Calculated properties

BaRh₂Si₉(010) surface in C2/c (half a layer of Si termination above Ba, from the bulk band edges) was studied in r2SCAN meta-GGA, where its ionization potential equals 4.48 eV.